DFT results

| compound | space group | system | theory | result |
|---|---|---|---|---|
| cubic barium cerium platinum oxide Ba₂CePtO₆ | Fm-3m | neutral Ce-site vacancy (V_Ce), 40-atom cell, from the pure elements | PBEsol | formation energy E_f 11.7 eV |
| rhombohedral calcium zirconium lead oxide Ca₂ZrPbO₆ | R3 | - | SevenNet-l3i5 (machine-learned potential) | bulk modulus B0 122 GPa |